| formula | case | theory | remark | core-level Si 2p binding-energy shift (relative to the mean line inside the Si without the defect) [eV] |
|---|---|---|---|---|
| SiO2 on Si(001) | Si atom (bonded to 5 O at 1.65 to 1.81 Å; 1.8 Å from the defect's centre; 3.6 Å into the amorphous SiO2 from the interface) at an O dangling bond (backed by one Si) (charge -1; 4.0 Å into the amorphous SiO2 from the interface) in a stack | r²SCAN ΔSCF on HSE06 geometries | atoms' shifts narrowly missed their lab check; one small model of the interface; the frozen core made Si's shifts 12% too large in test molecules; includes this model's interface dipole | 3.13 |